1. Mg2CdZnO4 in Cm: DFT-PBEsol (remark: without LO-TO splitting) highest zone-center phonon 557 cm⁻¹